Computed values

La3Au3Sb4 [I-43d] | r²SCAN+rVV10 | modulus of elasticity in shear: 43 GPa | tensile modulus: 109 GPa
LiNi$_3$Y$_4$ [No. 139] | r2SCAN | modulus of elasticity in shear: 30 GPa | tensile modulus: 79 GPa
InNb3N4 [Pm-3m] | PBEsol | modulus of elasticity in shear: 43 GPa | tensile modulus: 123 GPa
Mg2ZnO3 [Immm] | r²SCAN+rVV10 | modulus of elasticity in shear: 113 GPa | tensile modulus: 281 GPa
SiS2 [P21/c] | r²SCAN+rVV10 | modulus of elasticity in shear: 11 GPa | tensile modulus: 28 GPa
GaSe$_2$Y$_3$ [No. 71] | r2SCAN | modulus of elasticity in shear: 46 GPa | tensile modulus: 114 GPa
Sc$_6$Te$_2$Zn [No. 189] | r2SCAN | modulus of elasticity in shear: 48 GPa | tensile modulus: 119 GPa
AgNb$_2$Se$_4$ [No. 26] | r²SCAN+rVV10 | modulus of elasticity in shear: 22 GPa | tensile modulus: 60 GPa
Ag$_7$Cu$_2$ [No. 139] | r2SCAN | modulus of elasticity in shear: 33 GPa | tensile modulus: 90 GPa
AlGeO$_5$Y [No. 55] | r2SCAN | modulus of elasticity in shear: 110 GPa | tensile modulus: 279 GPa
CaPb$_3$ [No. 221] | r2SCAN | modulus of elasticity in shear: 19 GPa | tensile modulus: 50 GPa
O$_2$SrY$_2$ [No. 139] | PBEsol | modulus of elasticity in shear: 21 GPa | tensile modulus: 54 GPa
AlBCr [No. 63] | r2SCAN | modulus of elasticity in shear: 160 GPa | tensile modulus: 380 GPa
Th3P4-type La$_3$Se$_4$ | r2SCAN | modulus of elasticity in shear: 23 GPa | tensile modulus: 62 GPa
MgZnS2 [Pmn21] | r2SCAN | modulus of elasticity in shear: 27 GPa | tensile modulus: 71 GPa
CuIn$_2$LiTe$_4$ [No. 82] | r2SCAN | modulus of elasticity in shear: 16 GPa | tensile modulus: 42 GPa
Hf$_4$KS$_8$ [No. 166] | r2SCAN | modulus of elasticity in shear: 18 GPa | tensile modulus: 43 GPa
K$_2$O$_4$U [No. 139] | r2SCAN | modulus of elasticity in shear: 31 GPa | tensile modulus: 80 GPa
Bi$_2$Ca$_3$Ge$_3$O$_{12}$ [No. 230] | r2SCAN | modulus of elasticity in shear: 40 GPa | tensile modulus: 107 GPa
ScMn2SiC [Cmcm] | r2SCAN | modulus of elasticity in shear: 86 GPa | tensile modulus: 218 GPa
GaHo$_5$S$_4$ [No. 87] | r2SCAN | modulus of elasticity in shear: 59 GPa | tensile modulus: 145 GPa
AlNSc$_3$ [No. 221] | r2SCAN | modulus of elasticity in shear: 94 GPa | tensile modulus: 222 GPa; vs measured: Young's modulus 249 GPa (cubic)
Co$_4$Ti$_3$Zn [No. 166] | r2SCAN | modulus of elasticity in shear: 93 GPa | tensile modulus: 235 GPa
GaI$_3$O$_9$ [No. 173] | r2SCAN | modulus of elasticity in shear: 20 GPa | tensile modulus: 52 GPa
Ba4TiNb9O18 [P4/mmm] | r2SCAN | modulus of elasticity in shear: 117 GPa | tensile modulus: 292 GPa
AcAlO$_3$ [No. 221] | r2SCAN | modulus of elasticity in shear: 135 GPa | tensile modulus: 331 GPa
CaO$_5$Si$_2$ [No. 2] | r2SCAN | modulus of elasticity in shear: 83 GPa | tensile modulus: 208 GPa
brannerite-type MgV2O6 [C2/m] | r²SCAN+U | modulus of elasticity in shear: 40 GPa | tensile modulus: 97 GPa
Tl2Nb3Cl9 [C2/m] | r²SCAN+rVV10 | modulus of elasticity in shear: 7 GPa | tensile modulus: 19 GPa
wurtzite-derived Mg2SbN3 [Cmc21] | r²SCAN+rVV10 | modulus of elasticity in shear: 64 GPa | tensile modulus: 164 GPa
B2 FeCo [Pm-3m] | r²SCAN+rVV10 | modulus of elasticity in shear: 122 GPa | tensile modulus: 305 GPa
ScW$_2$ [No. 227] | r2SCAN | modulus of elasticity in shear: 69 GPa | tensile modulus: 186 GPa